{"compound": "(0001) face of β-Si3N4 bearing 6.0 NH2 and 6.0 NH per 100 Å²", "system": "reaction N-ZrCl2(NH2)* + NH3 → N-ZrCl(NH2)2* + HCl (co-reactant's ligand exchange; following N-H* + ZrCl4 → N-ZrCl3* + HCl and then N-ZrCl3* + NH3 → N-ZrCl2(NH2)* + HCl; the grafted Zr is bonded to one N and three NH2 of the surface), cell area 1.50 nm²", "method": "r²SCAN+rVV10", "newly formed Zr–N bond distance in the final state [Å]": 2.09}